DFT results

1. atomic Cl adsorbed on bare Ir(111), coverage 0.98 per nm²: r²SCAN+rVV10 shortest bond from adsorbate Cl to surface Ir 2.47 Å